Computed values

tetragonal titanium iridium bismuth antimonide Ti2Ir2BiSb in P-4m2 by LDA => elastic Debye temperature θD 279.7 K